We ran r²SCAN, with a whole hole on AuSe$_{4}$S$_{2}$Br$_{2}$ (space group P$\bar{1}$) and found that its absorption cross-section at the first S K-edge peak with a full core hole is 0.404 Mb, its position of the lowest-energy peak in the sulfur K-edge X-ray absorption spectrum calculated with a full 1s core hole is 2471.13 eV, its first inflection point of the S K-edge with a full core hole is 2470.6 eV and its position of the most intense feature in the sulfur K-edge spectrum calculated with a full 1s hole is 2471.1 eV.